Computed values

| Formula | Case | Theory | Bond length d(O-H) [Å] | Bond length d(O-Si) [Å] | Interatomic distance of the O-Zn bond (substrate to adsorbate) [Å] | H···O distance as donor D in D–H···O [Å] |
|---|---|---|---|---|---|---|
| (101) surface of α-cristobalite SiO2 with a single-silanol density of 4.9 nm⁻² | surface O atom (bonded to H and Si, and to Zn of the adsorbate; donating an H bond to O; level with the adsorbate-free surface's top heavy atom; one of 2 alike) beside intact adsorbed ZnCl2, at a coverage of 0.61/nm² | r²SCAN+rVV10 | 0.97 | 1.66 | 2.12 | 2.24 |